## Hf6Zn7 (R-3m)
r2SCAN meta-GGA results
elastic shear modulus: 69 GPa
Young's modulus of elasticity: 174 GPa

## YScAl (Cmcm, No. 63)
r2SCAN meta-GGA results
elastic shear modulus: 41 GPa
Young's modulus of elasticity: 101 GPa

## FeBe3 (Pm-3m)
r2SCAN meta-GGA results
elastic shear modulus: 115 GPa
Young's modulus of elasticity: 276 GPa

## ZrPtGa (Pnma, No. 62)
r2SCAN meta-GGA results
elastic shear modulus: 60 GPa
Young's modulus of elasticity: 162 GPa

## CrGa<sub>15</sub>Si<sub>8</sub>Te<sub>8</sub> (C2, No. 5)
r2SCAN+rVV10 results
elastic shear modulus: 31 GPa
Young's modulus of elasticity: 78 GPa

## Hf<sub>3</sub>Sb (I-4, No. 82)
DFT (PBEsol) results
elastic shear modulus: 52 GPa
Young's modulus of elasticity: 136 GPa

## BaPt<sub>2</sub>O<sub>6</sub> (P-31m, No. 162)
r2SCAN+rVV10 results
elastic shear modulus: 34 GPa
Young's modulus of elasticity: 91 GPa

## Y6Pd2Zn (Immm)
r2SCAN meta-GGA results
elastic shear modulus: 22 GPa
Young's modulus of elasticity: 59 GPa

## La<sub>3</sub>ZnSi<sub>3</sub> (Cmcm, No. 63)
r2SCAN meta-GGA results
elastic shear modulus: 32 GPa
Young's modulus of elasticity: 82 GPa

## Ti3Zn2Ga (Cmmm)
r2SCAN meta-GGA results
elastic shear modulus: 65 GPa
Young's modulus of elasticity: 165 GPa

## NaCaPd<sub>2</sub>Si (C2, No. 5)
DFT-LDA results
elastic shear modulus: 30 GPa
Young's modulus of elasticity: 78 GPa

## GeCl (R-3m, No. 166)
r2SCAN meta-GGA results
elastic shear modulus: 9 GPa
Young's modulus of elasticity: 22 GPa

## mu-Nb<sub>6</sub>Co<sub>7</sub> (R-3m, No. 166)
r2SCAN meta-GGA results
elastic shear modulus: 80 GPa
Young's modulus of elasticity: 213 GPa

## Zr<sub>3</sub>Te<sub>2</sub>S<sub>4</sub> (P-3m1, No. 164)
r2SCAN meta-GGA results
elastic shear modulus: 17 GPa
Young's modulus of elasticity: 41 GPa

## Ag<sub>2</sub>BeSnSe<sub>4</sub> (I-42m, No. 121)
r2SCAN meta-GGA results
elastic shear modulus: 18 GPa
Young's modulus of elasticity: 50 GPa

## claudetite (As2O3) (P21/c)
r2SCAN+rVV10 results
elastic shear modulus: 16 GPa
Young's modulus of elasticity: 38 GPa
experiment: As2O3 (amorphous): shear modulus 4.5 GPa, Young's modulus 11.9 GPa